DFT results

Calculations on In2PCl (space group P-6m2) (at 6 GPa) with rev-vdW-DF2 yield a ΔV/V of -24.60 %.

With r2SCAN, we obtain for hexagonal ZnIn₂SnO₆ (space group No. 187) (under 5 GPa pressure) a ΔV/V of -2.860 %.

Calculations on tetragonal Pb₂TiSnO₆ (space group No. 123) (under 3 GPa pressure) with PBE yield a ΔV/V of -1.807 %.

Calculations on trigonal AuSbS₂ (space group No. 156) (under 1 GPa pressure) with PBEsol yield a ΔV/V of -1.923 %.

Calculations on Nb₂AlC MAX phase (space group No. 194) (under 12 GPa pressure) with PBE yield a ΔV/V of -5.827 %.

Calculations on rhombohedral Ga₅As₃Sb₂ (space group No. 160) (under 4 GPa pressure) with PBE yield a ΔV/V of -6.338 %.

Calculations on tetragonal Hg₂PbP₂ (space group No. 115) (under 3 GPa pressure) with PBE yield a ΔV/V of -4.750 %.

With PBE, we obtain for SnSi6C7 (space group R3m) (at 4 GPa) a ΔV/V of -1.958 %.

With r2SCAN, we obtain for tetragonal MoW₂N₃ (space group No. 139) (under 2 GPa pressure) a ΔV/V of -0.553 %.

Calculations on tetragonal MnO₂ (space group No. 102) (under 4 GPa pressure) with r2SCAN yield a ΔV/V of -1.502 %.

Calculations on tetragonal CoNiAl₂ (space group No. 123) (under 12 GPa pressure) with LDA yield a ΔV/V of -5.291 %.

Calculations on rhombohedral Al₄NPAs₂ (space group No. 160) (under 9 GPa pressure) with r2SCAN yield a ΔV/V of -7.937 %.